DFT results

## Sr3GdSb3 in Cc
r²SCAN+rVV10 results
maximum spin moment within an atomic sphere: 7.08 μB
mean spin splitting ⟨ΔEs⟩ of the filled bands (topmost 1 eV): 0.013 eV
mean spin splitting ⟨ΔEs⟩ of the empty bands (lowest 1 eV): 0.021 eV
stabilization energy of the best altermagnetic state over the best competing magnetic state: 0.3 meV per magnetic atom

## MnSiON in Pca21
DFT-r2SCAN results
maximum spin moment within an atomic sphere: 3.60 μB
stabilization energy of the best altermagnetic state over the best competing magnetic state: -0.7 meV per magnetic atom

## Zr13Fe2 in P-1
DFT-r2SCAN results
maximum spin moment within an atomic sphere: 1.40 μB

## La2MnFe2 in C2/m
DFT-r2SCAN results
maximum spin moment within an atomic sphere: 3.69 μB

## NaNiH3 in Pm-3m
DFT-r2SCAN results
maximum spin moment within an atomic sphere: 0.84 μB

## Chevrel-phase PuMo6Se8
DFT-r2SCAN results
maximum spin moment within an atomic sphere: 4.93 μB

## HfTi2Ga in Cmcm
DFT-r2SCAN results
maximum spin moment within an atomic sphere: 0.60 μB

## Cr5Mn4 in I4/mmm
DFT-r2SCAN results
maximum spin moment within an atomic sphere: 3.66 μB

## TaV2Sb in Ama2
DFT-r2SCAN results
maximum spin moment within an atomic sphere: 0.35 μB
mean spin splitting ⟨ΔEs⟩ of the filled bands (topmost 1 eV): 0.016 eV
mean spin splitting ⟨ΔEs⟩ of the empty bands (lowest 1 eV): 0.016 eV
stabilization energy of the best altermagnetic state over the best competing magnetic state: 0.5 meV per magnetic atom

## U4Al7Si5 in I4/mmm
DFT-r2SCAN results
maximum spin moment within an atomic sphere: 1.94 μB
stabilization energy of the best altermagnetic state over the best competing magnetic state: -23 meV per magnetic atom

## K2Y2US6 in C2/m
r²SCAN+rVV10 results
maximum spin moment within an atomic sphere: 1.90 μB

## CoIrGa2 in P4/mmm
DFT-r2SCAN results
maximum spin moment within an atomic sphere: 1.26 μB